Simulation summary

Within r2SCAN+rVV10, Hg2Sn2Sb3As (No. 5) is found to have an E_f of 0.0 eV per atom.
Within linear response in PBEsol, YCuAs2 (No. 129) is found to have an EPC constant λ of 0.38.
Within Meep, on r2SCAN+rVV10 with the gap of HSE06, Ag2CdGeTe4 (No. 82) is found to have a zone efficiency of a planar lens at 633 nm of 11.1 %.
ZnGaSnSb3 (No. 122) was studied in r2SCAN+rVV10 with the gap of HSE06, with independent particles, where its thin-film extinction coefficient (k) at λ = 193 nm equals 2.42 and its optical constant n of the film at a wavelength of 193 nm equals 0.96.
La4Ga2Sn5 (No. 10) was studied in DFT (r2SCAN), where its density equals 6.81 g/cm^3, its E_compound − E_competing phases equals 10 meV atom⁻¹, its cohesive energy equals 4.24 eV per atom and its total DOS at the Fermi energy equals 0.30 per eV per atom.
CuInSnS4 thiospinel (No. 74) was studied in strained cells' stresses (r2SCAN), where its longitudinal elastic constant cl (input to AMSET) equals 126 GPa.
Within DFT (r2SCAN), LaNi2Si2 (No. 139) is found to have a ρph(300 K) along the best-conducting direction (r2SCAN, SOC-corrected where applicable) of 19.10 μΩ cm.
Within r2SCAN+rVV10, the (221) face of Cs2AgSbBr6 double perovskite (No. 225) is found to have a γ_surf of 0.3 J/m2.
Within DFT (r2SCAN), Ta3Be2 (P4/mbm) is found to have a B0 of 195 GPa.
Within hybrid DFT (HSE06), CdPo (No. 216) (temperature: 300) is found to have a κL along the highest-κL direction (BTE, HSE06, 300 K) of 4.06 W/m-K, an isotropic average of κl at 300 K in the absence of isotopic disorder (HSE06 Boltzmann transport calculation) of 4.08 W/m-K, a τ_4ph⁻¹/τ_tot⁻¹ for heat-carrying phonons at T = 300 K (HSE06, Boltzmann equation) of 57.0 %, a HSE06 BTE mean free path Λ50 at 50% thermal conductivity accumulation at 300 K of 164.8 nm, a HSE06 lattice thermal conductivity in the a direction at 300 K from the phonon BTE of 4.06 W/m-K and a lattice contribution to the thermal conductivity along b at 300 K (Boltzmann transport, HSE06 hybrid functional) of 4.06 W/m-K.
Within DFT (r2SCAN), MgHgSi2As4 (No. 82) is found to have an E_f of -0.2 eV per atom.
Y7ScO12 (No. 15) was studied in DFT (r2SCAN), where its optical permittivity ε_opt equals 3.82, its lowest optical phonon frequency at Γ equals 111 cm^-1, its top of the phonon spectrum at Γ with the LO–TO correction applied equals 630 cm^-1 and its mean wavenumber of the polar vibrational modes equals 308 cm^-1.
Rb2OsO2F4 (C2/m) was studied in the Bethe-Salpeter equation for an X-ray absorption spectrum (on r2SCAN's bands), where its BSE-calculated cross-section σ at the first peak of the fluorine K-edge NEXAFS spectrum equals 1.57 Mb.
Within hybrid DFT (HSE06), Sr2ZnN2 (No. 139) is found to have a theoretical Eg^dir of 1.67 eV and a bandgap calculated with spin–orbit coupling (SOC) of 1.64 eV.
Within G₀W₀@r2SCAN, SrPd2Al (No. 59) is found to have a G0W0 electron lifetime at 2 eV of 6.2 fs, a G0W0 electron inelastic mean free path at 2 eV of 3.6 nm, a G0W0 electron inelastic mean free path at 5 eV of 0.7 nm, a quasihole lifetime at 2 eV from one-shot GW of 12.0 fs and a hole λ_inel (2 eV, G₀W₀) of 1.9 nm.
MoOBr3 (No. 14) was studied in an independent-particle absorption spectrum (r2SCAN+U+rVV10), where its theoretical maximum solar cell efficiency for a film 30 nm thick equals 10.0 %.
Sc4Sn2C (No. 139) was studied in DFT (r2SCAN), where its density equals 4.81 g/cm^3, its E_compound − E_competing phases equals -15 meV atom⁻¹, its cohesive energy equals 5.16 eV per atom and its total DOS at the Fermi energy equals 0.07 per eV per atom.
Within DFT (r2SCAN), Ca2Mg2As2O (No. 12) is found to have a net magnetic moment μ of 0.0 μ_B/atom.
La11Mg9Co4 (No. 65) was studied in DFT (r2SCAN), where its B0 equals 37 GPa.
The (101) face of Ag2GeS3 (No. 9) was studied in DFT (r2SCAN), where its γ_surf equals 0.3 J/m2.
Within DFT (r2SCAN), ZnAlSbTe (No. 160) is found to have a κL along a at 300 K (BTE, r2SCAN) of 16.05 W/m-K, a lattice thermal cond. κ_latt ∥ b (T = 300 K, r2SCAN, Boltzmann eq.) of 16.05 W/m-K, a c-axis κ_lat at 300 K from first-principles Boltzmann transport (r²SCAN) of 14.43 W/m-K, a cutoff MFP giving half of the total lattice thermal conductivity at 300 K by the BTE with the r2SCAN meta-GGA of 91.8 nm, a direction-averaged phonon thermal conductivity of the isotopically pure crystal at 300 K from the Boltzmann transport equation with r2SCAN of 16.13 W/m-K and a relative weight of four-phonon processes in the scattering of heat-conducting phonons at 300 K (r2SCAN Boltzmann transport) of 15.0 %.
Sb4Se3 (Pnma) was studied in HSE06+D3 (remark: with a line 98% as strong at 175 cm⁻¹), where its HSE06 frequency of the most intense IR mode equals 207 cm^-1.
Within DFT (r2SCAN), Ta4GaC3 (No. 194) is found to have a theoretical band gap of 0.0 eV.
Within hybrid DFT (HSE06), Mg3Ga2Se6 (No. 146) is found to have a theoretical Eg^dir of 2.34 eV, a bandgap calculated with spin–orbit coupling (SOC) of 2.29 eV, a density of 3.88 g/cm^3 and an E_compound − E_competing phases of 40 meV atom⁻¹.